## PtSbAs in Pnma
DFT-LDA results
formation energy: -0.38 eV/atom

## thallium barium niobium oxide (TlBa2NbO6) in Fm-3m
DFT (r2SCAN) results
formation energy: -2.61 eV/atom

## Mo6CeSe6S2 in R-3
DFT (PBEsol) results
formation energy: -0.84 eV/atom

## CaFeTi(PO4)3 in R3c
hybrid DFT (HSE06) results
formation energy: -2.61 eV/atom

## strontium platinum telluride (SrPtTe) in P2_13
r2SCAN+rVV10 results
formation energy: -1.07 eV/atom

## SrCa3Hf4O12 in Pmc21
DFT (r2SCAN) results
formation energy: -3.65 eV/atom

## Pb21V7O27(PO4)7Te in R3
r2SCAN+rVV10 results
formation energy: -2.06 eV/atom

## BaZnSi in P63/mmc
DFT (r2SCAN) results
formation energy: -0.47 eV/atom

## Hf3Y2CN4 in R-3m
DFT (r2SCAN) results
formation energy: -1.83 eV/atom

## V15Mg8AsO31N in P1
r2SCAN+U results
formation energy: -2.56 eV/atom

## ordered In0.5Al0.5Te in C2/c
r2SCAN+rVV10 results
formation energy: -0.40 eV/atom

## V-Ni-Zn compound V3Ni13Zn2 in Cmmm
DFT (r2SCAN) results
formation energy: -0.18 eV/atom

## Hf8Ti24CuC20S16 in R-3m, no spin
DFT (r2SCAN) results
formation energy: -1.26 eV/atom

## beryllium titanium nitride (BeTiN2) in Pna2_1
r2SCANh results
formation energy: -1.44 eV/atom

## tantalum molybdenum gallium boride (TaMo2Ga2B4) in Immm
DFT (r2SCAN) results
formation energy: -0.47 eV/atom

## HfGe2 in Fddd
DFT (r2SCAN) results
formation energy: -0.43 eV/atom

## sodium zirconium selenide (Na2ZrSe2) in P-3m1
r2SCAN+rVV10 results
formation energy: -1.20 eV/atom

## Sc6Li2Sb3Te6 in C2/m
DFT (r2SCAN) results
formation energy: -1.26 eV/atom

## lithium tantalum telluride (Li3TaTe4) in I-43m
DFT (r2SCAN) results
formation energy: -0.77 eV/atom

## Ta-Au compound Ta9Au2 in P4/nmm
DFT (r2SCAN) results
formation energy: -0.05 eV/atom

## Fe3NiSi4 in R3
DFT (PBEsol) results
formation energy: -0.62 eV/atom

## Nb5Ga23ZnPO48 in P1
DFT (r2SCAN) results
formation energy: -2.19 eV/atom

## Pd3Cu in Pm-3m
DFT (r2SCAN) results
formation energy: -0.06 eV/atom

## Ta21Se4S3 in Cm
DFT (r2SCAN) results
formation energy: -0.38 eV/atom

## NH4Cd2F5 in Pmmn
r2SCAN+rVV10 results
formation energy: -1.71 eV/atom

## TlBO3 in C2/c
r2SCAN+rVV10 results
formation energy: -1.69 eV/atom

## V6Cr3H in P1, no spin
DFT (r2SCAN) results
formation energy: 0.01 eV/atom

## rhodium tungsten oxide (Rh2WO6) in I4/m
DFT (r2SCAN) results
formation energy: -1.44 eV/atom

## indium vanadium chloride (InV2Cl6) in P2/m
r2SCAN+rVV10 results
formation energy: -1.56 eV/atom

## manganese iridium germanide (Mn2Ir3Ge2) in I4/mmm
DFT (r2SCAN) results
formation energy: -0.21 eV/atom

## LiAl7O2N6 in P2/m
DFT (r2SCAN) results
formation energy: -1.94 eV/atom

## strontium lanthanum aluminum oxide (Sr2LaAlO5) in Ima2
r2SCAN+rVV10 results
formation energy: -3.39 eV/atom